Simulation summary

With HISS, we obtain for O vacancy with added N near the amorphous HfO2/amorphous SiO2 interface (model 2) (a-HfO2 side of interface 1, d = 1.0 Å) (remark: one site in one model; a lower structure may be missing; not checked against measurements) a passivation reaction energy (negative if exothermic) exchanging atoms with N2 molecules (Fermi level at mid-gap of amorphous HfO2) of 0.74 eV and a passivation reaction energy (negative if exothermic) from NH3, releasing 3/2 H2 (Fermi level at mid-gap of amorphous HfO2) of 1.96 eV.